We ran HSE06 on the Sn–vacancy pair (Sn_Si–v_Si) in diamond cubic silicon (space group Fd-3m) (charge 0, spin 1, about D3d symmetry, nucleus: Si with 3 Si at 2.35 to 2.40 Å and 1 Sn at 2.86 Å, with the most spin, mean of 6 alike) (remark: the ground state is unsure; the isotropic part lacks core polarization) and found that its ²⁹Si A-tensor principal component of least magnitude is -61.5 MHz, its ²⁹Si hyperfine parameter A_2 (principal values ordered by magnitude) is -61.7 MHz and its ²⁹Si principal hyperfine coupling constant of largest magnitude is -95.9 MHz.
When O on N's site in beta-Si3N4 (space group P63/m) (charge -2, spin 1/2, on the N site with 3 Si at a mean 1.74 Å, about C1 symmetry, nucleus: Si with 4 N at 1.73 to 1.74 Å, 3.1 Å from the atom with the most spin) is calculated with HSE06 (remark: this charge is never the stable one; the isotropic part lacks core polarization), the ²⁹Si A-tensor principal component of least magnitude is -55.8 MHz, the ²⁹Si hyperfine parameter A_2 (principal values ordered by magnitude) is -55.9 MHz and the ²⁹Si principal hyperfine coupling constant of largest magnitude is -65.0 MHz.
We ran HSE06 on a F substitutional on C neighboring an interstitial N atom (F_C–N_i) in 4H-silicon carbide (4H polytype, charge +1, spin 1/2, on the hexagonal site of C, about Cs symmetry, nucleus: Si with 4 C at 1.88 Å, 4.26 Å from the atom with the most spin) (remark: a lower, rearranged state exists; the isotropic part lacks core polarization) and found that its ²⁹Si A-tensor principal component of least magnitude is -8.23 MHz, its ²⁹Si hyperfine parameter A_2 (principal values ordered by magnitude) is -8.75 MHz and its ²⁹Si principal hyperfine coupling constant of largest magnitude is -20.4 MHz.
We ran HSE06 on a P substitutional on Si neighboring the O self-interstitial (P_Si–O_i) in low quartz (silica) (charge 0, spin 1/2, about C2 symmetry, nucleus: Si with 4 O at 1.60 to 1.64 Å, 4.04 Å from the atom with the most spin, mean of 2 alike) (remark: the isotropic part lacks core polarization) and found that its ²⁹Si A-tensor principal component of least magnitude is -0.18 MHz, its ²⁹Si hyperfine parameter A_2 (principal values ordered by magnitude) is 0.45 MHz and its ²⁹Si principal hyperfine coupling constant of largest magnitude is 0.56 MHz.
When P on Si's site in Si2N2O (space group Cmc21) (charge 0, spin 1/2, about C1 symmetry, nucleus: Si with 1 O at 1.62 Å and 3 N at 1.71 to 1.73 Å, 3.02 Å from the atom with the most spin) is calculated with HSE06 (remark: this charge is never the stable one; the isotropic part lacks core polarization), the ²⁹Si A-tensor principal component of least magnitude is -27.5 MHz, the ²⁹Si hyperfine parameter A_2 (principal values ordered by magnitude) is -27.8 MHz and the ²⁹Si principal hyperfine coupling constant of largest magnitude is -33.7 MHz.